First-principles data

## NH3-mediated hydrolytic cleavage of the Si–Si bond of the silicon model cluster Si(SiH3)2F-SiH3 in water, 3 further explicit waters, etchant at 1 mol/L, associative path
PBE0-D3(BJ)/SMD//B3LYP-D4 results
remark: this method missed its lab check
Gibbs energy barrier at 25 °C (largest rise from the reactants or any minimum reached first): 48.6 kJ/mol
log10 of the Eyring rate per bond in s⁻¹ (25 °C, 1 mol/L of etchant): 4.3

## wet-chemical scission of the organosilicate low-k model compound Si(CH3)2(OH)–OSi(OH)3 at its Si–O bond by HF combined with H3PO4 in aqueous medium, 3 further explicit waters, etchant at 1 mol/L, its parts already together, an alternative to the lowest path found, associative path
ωB97M-V/SMD//B3LYP-D4 results
remark: this method missed its lab check
Gibbs energy barrier at 25 °C (largest rise from the reactants or any minimum reached first): 82.6 kJ/mol